Calculated properties

According to r2SCAN+rVV10, a sheet of NbZrS2Te2 (+1.2% biaxial strain in its plane) has an electronic DOS in a window of about ±0.2 eV centered on the Fermi energy of 0.569 states/eV per atom. At the r2SCAN+rVV10 level, trigonal zirconium(IV) telluride (space group P-3m1) shows a volume per atom of 31.0 Å^3/atom. At the LDA level, hexagonal LaMn3Si2 (space group P6/mmm) (ferromagnetic order) shows an electronic DOS in a window of about ±0.4 eV centered on the Fermi energy of 0.854 states/eV per atom, a near-EF spin polarization of -39.13 % and a largest atomic spin magnetic moment of 2.118 Bohr magnetons. At the RPBE level, hexagonal Co6MoW (space group P-6m2) (biaxial ε∥ = +0.5%, (0001) plane) shows an electronic DOS in a window of about ±0.2 eV centered on the Fermi energy of 0.738 states/eV per atom, a near-EF spin polarization of -8.28 % and a largest atomic spin magnetic moment of 0.313 Bohr magnetons. According to PBEsol, an isolated sheet of MgO2Sn (ε_biax = -2% in plane) has a calculated Eg (direct) of 2.403 eV. At the PBE level, cubic cesium lead tribromide (space group Pm-3m) (under uniaxial strain of -0.8% in the [111] direction) shows a calculated Eg (direct) of 1.518 eV. At the PET-OMAD-S (machine-learned potential) level, cubic Cl6CsRbZr (space group F-43m) (under uniaxial strain of -1.6% in the [110] direction) shows a volume per atom of 29.6 Å^3/atom. According to PBE+D3(BJ), monoclinic S2Se4Sn3 (space group C2/m) (biaxial ε∥ = +1%, (100) plane) has a maximum first-shell Sn–neighbour separation r_max of 2.731 Å and a perpendicular strain ε⊥ along the (100) normal of -1.008 %.